Calculated properties

Within r2SCAN-D4//ωB97X-D3(BJ), gaseous IrCp(CO)(NCMe) (name: (acetonitrile)(carbonyl)(cyclopentadienyl)iridium) (remark: not checked against measurements) is found to have a vertical ionization energy of 6.15 eV, an adiabatic ionization energy (AIE) of 6.09 eV, an AEA (anion consists of loosely bound fragments) of 0.51 eV and an anion VDE (anion is a weakly bound complex of fragments) of 2.19 eV.

Within r2SCAN-D4//ωB97X-D3(BJ), gaseous AgCl(PMe3) (name: chloro(trimethylphosphine)silver) (remark: not checked against measurements) is found to have a vertical ionization energy of 8.72 eV and an adiabatic ionization energy (AIE) of 8.45 eV.

gaseous Zn(allyl)Cl (name: (allyl)chlorozinc) was studied in ωB97M-V//ωB97X-D3(BJ) (remark: not checked against measurements), where its vertical ionization energy equals 9.07 eV, its adiabatic ionization energy (AIE) equals 8.57 eV, its adiabatic electron affinity EA_ad equals 0.46 eV and its vertical detachment energy of the anion equals 1.52 eV.

Within B2GP-PLYP-D3(BJ)//ωB97X-D3(BJ), gaseous IrF2Cl (name: chlorodifluoroiridium) (remark: not checked against measurements) is found to have a vertical ionization energy of 10.41 eV and a vertical EA of 2.78 eV.

gaseous SiEt(NMe2)2 (name: bis(dimethylamido)(ethyl)silicon) was studied in ωB97M-V//ωB97X-D3(BJ) (remark: not checked against measurements), where its vertical ionization energy equals 6.21 eV, its adiabatic ionization energy (AIE) equals 4.98 eV, its vertical EA equals 0.21 eV, its adiabatic electron affinity EA_ad equals 1.07 eV and its vertical detachment energy of the anion equals 1.64 eV.

gaseous SnH2F (name: fluorodihydridotin) was studied in B2GP-PLYP-D3(BJ)//ωB97X-D3(BJ) (remark: not checked against measurements), where its vertical ionization energy equals 9.05 eV, its adiabatic ionization energy (AIE) equals 8.04 eV, its vertical EA equals 1.73 eV, its adiabatic electron affinity EA_ad equals 2.33 eV and its vertical detachment energy of the anion equals 2.78 eV.

gaseous GeH2(CO) (name: carbonyldihydridogermanium) was studied in ωB97M-V//ωB97X-D3(BJ) (remark: not checked against measurements), where its vertical ionization energy equals 9.04 eV, its adiabatic ionization energy (AIE) equals 8.50 eV, its adiabatic electron affinity EA_ad equals 0.56 eV and its vertical detachment energy of the anion equals 1.27 eV.

gaseous RuH2Cl (name: chlorodihydridoruthenium) was studied in r2SCAN-D4//ωB97X-D3(BJ) (remark: not checked against measurements; a species has a lower, rearranged form), where its vertical ionization energy equals 8.59 eV, its vertical EA equals 1.34 eV and its adiabatic electron affinity EA_ad equals 2.28 eV.

Within B2GP-PLYP-D3(BJ)//ωB97X-D3(BJ), gaseous YMe2(OH) (name: hydroxodimethylyttrium) (remark: not checked against measurements) is found to have a vertical ionization energy of 8.26 eV, an adiabatic ionization energy (AIE) of 7.66 eV, a vertical EA of 0.43 eV, an adiabatic electron affinity EA_ad of 0.66 eV and a vertical detachment energy of the anion of 0.75 eV.

gaseous BO2 (name: boron dioxide) was studied in B2GP-PLYP-D3(BJ)//ωB97X-D3(BJ) (remark: not checked against measurements), where its vertical ionization energy equals 13.17 eV, its adiabatic ionization energy (AIE) equals 13.11 eV, its vertical EA equals 4.55 eV and its vertical detachment energy of the anion equals 4.56 eV.

Within ωB97M-V//ωB97X-D3(BJ), gaseous AsH2(CF3) (name: (trifluoromethyl)arsine) is found to have a vertical ionization energy of 10.85 eV and an adiabatic ionization energy (AIE) of 10.06 eV.

Within B2GP-PLYP-D3(BJ)//ωB97X-D3(BJ), gaseous GeMe4 (name: tetramethylgermane) (remark: not checked against measurements) is found to have a vertical ionization energy of 10.06 eV and an adiabatic ionization energy (AIE) of 8.97 eV.

Within PBE0-D3(BJ)//ωB97X-D3(BJ), gaseous BH3 (name: borane) is found to have a vertical ionization energy of 13.02 eV and an adiabatic ionization energy (AIE) of 11.75 eV.

Within ωB97M-V//ωB97X-D3(BJ), gaseous In(allyl) (name: (allyl)indium) (remark: not checked against measurements; a structure keeps a stray imaginary mode) is found to have a vertical ionization energy of 7.46 eV, an adiabatic ionization energy (AIE) of 6.89 eV, a vertical EA of 0.09 eV and an adiabatic electron affinity EA_ad of 0.15 eV.

Within r2SCAN-D4//ωB97X-D3(BJ), gaseous SiHCl2I (name: dichloroiodosilane) (remark: this method's mean absolute error is over its lab check's limit) is found to have a vertical ionization energy of 9.86 eV.

gaseous NF2 (name: nitrogen difluoride) was studied in r2SCAN-D4//ωB97X-D3(BJ) (remark: not checked against measurements), where its vertical ionization energy equals 12.02 eV, its adiabatic ionization energy (AIE) equals 11.70 eV, its vertical EA equals 0.12 eV, its adiabatic electron affinity EA_ad equals 0.82 eV and its vertical detachment energy of the anion equals 1.22 eV.

gaseous Rh(chd) (name: (1,3-cyclohexadiene)rhodium) was studied in CCSD(T)//ωB97X-D3(BJ) (remark: not checked against measurements), where its vertical ionization energy equals 5.87 eV, its adiabatic ionization energy (AIE) equals 5.72 eV, its vertical EA equals 0.49 eV, its adiabatic electron affinity EA_ad equals 0.57 eV and its vertical detachment energy of the anion equals 0.56 eV.

Within r2SCAN-D4//ωB97X-D3(BJ), gaseous Ir(NMe2) (name: (dimethylamido)iridium) (remark: not checked against measurements) is found to have a vertical ionization energy of 7.39 eV, a vertical EA of 0.79 eV, an adiabatic electron affinity EA_ad of 0.89 eV and a vertical detachment energy of the anion of 1.04 eV.

Within r2SCAN-D4//ωB97X-D3(BJ), gaseous Mo(CO)(NH3) (name: ammine(carbonyl)molybdenum) (remark: not checked against measurements) is found to have a vertical ionization energy of 5.82 eV, an adiabatic ionization energy (AIE) of 5.61 eV, a vertical EA of 0.49 eV, an adiabatic electron affinity EA_ad of 0.54 eV and a vertical detachment energy of the anion of 0.52 eV.

gaseous AlMe3(OH2) (name: aquatrimethylaluminium) was studied in PBE0-D3(BJ)//ωB97X-D3(BJ) (remark: not checked against measurements), where its vertical ionization energy equals 8.85 eV and its adiabatic ionization energy (AIE) equals 7.91 eV.

gaseous GaMe2(nBu) (name: butyldimethylgallium) was studied in B2GP-PLYP-D3(BJ)//ωB97X-D3(BJ), where its vertical ionization energy equals 8.89 eV.

Within B2GP-PLYP-D3(BJ)//ωB97X-D3(BJ), gaseous N2H4 (name: hydrazine) is found to have a vertical ionization energy of 10.08 eV and an adiabatic ionization energy (AIE) of 7.83 eV.

gaseous [AlMe2Cl]2 (name: chlorodimethylaluminium dimer) was studied in B2GP-PLYP-D3(BJ)//ωB97X-D3(BJ), where its vertical ionization energy equals 9.53 eV and its adiabatic ionization energy (AIE) equals 8.84 eV.

gaseous ScF3 (name: scandium trifluoride) was studied in CCSD(T)//ωB97X-D3(BJ) (remark: not checked against measurements), where its vertical ionization energy equals 14.51 eV, its vertical EA equals 0.74 eV, its adiabatic electron affinity EA_ad equals 0.99 eV and its vertical detachment energy of the anion equals 1.29 eV.

gaseous MnOBr2 (name: dibromooxomanganese) was studied in CCSD(T)//ωB97X-D3(BJ) (remark: not checked against measurements; spin-contaminated), where its vertical ionization energy equals 10.41 eV, its adiabatic IP (cation undergoes rearrangement) equals 9.95 eV and its vertical EA equals 3.00 eV.

Within r2SCAN-D4//ωB97X-D3(BJ), gaseous MgF2 (name: magnesium difluoride) (remark: this method's mean absolute error is over its lab check's limit) is found to have a vertical ionization energy of 12.45 eV.

Within PBE0-D3(BJ)//ωB97X-D3(BJ), gaseous Hf(MeCp)(NMe2)2 (name: bis(dimethylamido)(methylcyclopentadienyl)hafnium) (remark: not checked against measurements) is found to have a vertical ionization energy of 5.40 eV and an adiabatic ionization energy (AIE) of 5.15 eV.

Within PBE0-D3(BJ)//ωB97X-D3(BJ), gaseous GaF(OH)2 (name: fluorodihydroxogallium) (remark: not checked against measurements) is found to have a vertical ionization energy of 11.75 eV, an adiabatic ionization energy (AIE) of 11.25 eV, a vertical EA of 0.20 eV, an adiabatic electron affinity EA_ad of 0.96 eV and a vertical detachment energy of the anion of 2.36 eV.

Within B2GP-PLYP-D3(BJ)//ωB97X-D3(BJ), gaseous GaH(NMe3) (name: hydrido(trimethylamine)gallium) (remark: not checked against measurements) is found to have a vertical ionization energy of 6.96 eV and an adiabatic ionization energy (AIE) of 6.58 eV.

gaseous Zr(NCO)(OMe)3 (name: (isocyanato)trimethoxozirconium) was studied in ωB97M-V//ωB97X-D3(BJ) (remark: not checked against measurements), where its vertical ionization energy equals 10.09 eV, its adiabatic ionization energy (AIE) equals 9.44 eV, its adiabatic electron affinity EA_ad equals 0.04 eV and its vertical detachment energy of the anion equals 1.43 eV.

gaseous HfMe3 (name: trimethylhafnium) was studied in ωB97M-V//ωB97X-D3(BJ) (remark: not checked against measurements), where its vertical ionization energy equals 6.52 eV, its adiabatic ionization energy (AIE) equals 6.19 eV, its vertical EA equals 0.32 eV, its adiabatic electron affinity EA_ad equals 0.42 eV and its vertical detachment energy of the anion equals 0.43 eV.

gaseous Mo(PhEt)(CO)3 (name: tricarbonyl(ethylbenzene)molybdenum) was studied in PBE0-D3(BJ)//ωB97X-D3(BJ) (remark: not checked against measurements), where its vertical ionization energy equals 7.41 eV, its adiabatic ionization energy (AIE) equals 7.09 eV, its adiabatic electron affinity EA_ad equals 0.39 eV and its vertical detachment energy of the anion equals 1.03 eV.